At the PBEsol ΔSCF on r2SCAN geometries level, an Au substitutional on Ti (Au<sub>Ti</sub>) in antiferrodistortive strontium titanate (charge -3, atom: Ti with 6 O at 1.75 to 2.10 Å, 4.6 Å from the defect) (remark: such values missed their lab check, which had only other elements; less sure, as charge may have moved towards the hole) shows a ΔBE(Ti 2p) vs. defect-free bulk of -0.48 eV.
According to LAK ΔSCF on r2SCAN geometries, a Ti atom (bonded to 1 O at 1.83 Å, 4 N at 1.95 to 2.23 Å and 1 F at 2.36 Å; bonded to the added F; in the electrode's outer plane) at F on N's site (in the electrode's outer plane) in a stack of monoclinic ZrO2(010) between TiN(001) electrodes with 5.5 more O per nm² (remark: atoms' shifts narrowly missed their lab check; one small model of the interface) has a XPS binding-energy shift of Ti 2p from the same atom's defect-free value of -0.24 eV.
According to PBEsol ΔSCF on r2SCAN geometries, Cl on C's site next to Ti on Si's site in 4H-SiC [P63mc] (4H polytype, charge +3, on the C site with 4 Si at 1.89 Å and the Si site with 4 C at 1.88 to 1.89 Å, atom: Ti with 4 C at 1.96 to 2.18 Å, 1 Cl at 2.53 Å and 3 Si at 2.59 Å, part of the defect) (remark: such values missed their lab check, which had only other elements) has a Ti 2p binding energy minus that of titanium substituting for silicon in charge state 0 of 0.98 eV.
At the HSE06 ΔSCF on r2SCAN geometries level, a pair made of a Mg substitutional on Zr and a Ti substitutional on Zr (Mg<sub>Zr</sub>–Ti<sub>Zr</sub>) in monoclinic zirconia [P2<sub>1</sub>/c, #14] (charge 0, atom: Ti with 7 O at 1.81 to 2.47 Å, part of the defect) (remark: such values missed their lab check, which had only other elements) shows a Ti 2p binding energy minus that of titanium substituting for zirconium in charge state 0 of -0.23 eV.
At the PBEsol ΔSCF on r2SCAN geometries level, an Os substitutional on Ti (Os<sub>Ti</sub>) in rutile titanium dioxide (charge +4, atom: Ti with 6 O at 1.87 to 2.13 Å, 3.7 Å from the defect) (remark: such values missed their lab check, which had only other elements) shows a ΔBE(Ti 2p) vs. defect-free bulk of -0.11 eV.
According to r2SCAN ΔSCF, a pair made of a S substitutional on O and a Ti substitutional on Hf (S<sub>O</sub>–Ti<sub>Hf</sub>) in monoclinic hafnium oxide (charge 0, on the O site with 4 Hf at 2.14 to 2.25 Å, atom: Ti with 5 O at 1.82 to 2.48 Å and 1 S at 2.29 Å, part of the defect) (remark: such values missed their lab check, which had only other elements) has a Ti 2p binding energy minus that of titanium substituting for hafnium in charge state 0 of -0.72 eV, a Ti 2p BE shift due to initial-state effects, relative to the Ti-on-Hf defect at q = 0 of -0.80 eV and a final-state component of the Ti 2p CLS (vs. Ti_Hf with q = 0) of 0.08 eV.
According to PBEsol ΔSCF on r2SCAN geometries, a Ti atom (bonded to 6 N at 2.01 to 2.26 Å; bonded to the added N; in the electrode's outer plane) at N on O's site (2.1 Å into the amorphous Al2O3 from the electrode's outer plane) in a stack of non-crystalline Al<sub>2</sub>O<sub>3</sub> confined between the (001) faces of two TiN electrodes (remark: atoms' shifts narrowly missed their lab check; one small model of the interface; the stack has a lower, rebuilt form) has a XPS binding-energy shift of Ti 2p from the same atom's defect-free value of 0.17 eV, an initial-state part of the defect-induced Ti 2p BE shift (same atom, with vs. without the defect) of 0.13 eV and a final-state (screening) contribution to the Ti 2p binding energy shift relative to the same atom in the defect-free structure of 0.04 eV.
According to LAK ΔSCF on r2SCAN geometries, a Ti atom (bonded to 4 N at 2.05 to 2.13 Å and 2 O at 2.14 to 2.21 Å; bonded to the added N; in the electrode's outer plane that the polarization points towards) at interstitial N (1.5 Å outside the electrode's outer plane that the polarization points towards) in a stack of orthorhombic Hf<sub>0.5</sub>Zr<sub>0.5</sub>O<sub>2</sub> slab between the (111) surfaces of two TiN electrodes, with a further 5.6 O atoms per square nanometre (remark: atoms' shifts narrowly missed their lab check; one small model of the interface; the oxide has a head-to-head domain wall; includes a wider rearrangement of the stack) has a XPS binding-energy shift of Ti 2p from the same atom's defect-free value of 0.01 eV.
At the HSE06 ΔSCF on r2SCAN geometries level, Ti on Al's site next to Zn on Al's site in wurtzite AlN [P63mc] (charge 0, atom: Ti with 4 N at 1.87 to 1.94 Å, part of the defect) (remark: such values missed their lab check, which had only other elements) shows a Ti 2p binding energy minus that of titanium substituting for aluminum in charge state +1 of -0.69 eV.
At the PBEsol ΔSCF on r2SCAN geometries level, a Ti atom (bonded to 3 O at 1.82 to 2.17 Å and 2 N at 2.09 to 2.21 Å; bonded to the added O; 1.0 Å outside the electrode's outer plane) at interstitial O (1.8 Å into the amorphous Ta2O5 from the electrode's outer plane) in a stack of amorphous Ta<sub>2</sub>O<sub>5</sub> capacitor with TiN(001) electrodes and 5.2 excess O atoms per nm² (remark: atoms' shifts narrowly missed their lab check; one small model of the interface; includes a wider rearrangement of the stack) shows a XPS binding-energy shift of Ti 2p from the same atom's defect-free value of 0.26 eV, an initial-state part of the defect-induced Ti 2p BE shift (same atom, with vs. without the defect) of 0.59 eV and a final-state (screening) contribution to the Ti 2p binding energy shift relative to the same atom in the defect-free structure of -0.33 eV.
At the HSE06 ΔSCF on r2SCAN geometries level, Ti on Si's site next to a vacancy of N in beta-Si3N4 [P63/m] (charge +3, on the N site with 3 Si at 1.73 Å, atom: Ti with 4 N at 1.85 to 2.27 Å, part of the defect) (remark: such values missed their lab check, which had only other elements) shows a Ti 2p binding energy minus that of titanium substituting for silicon in charge state 0 of 1.98 eV.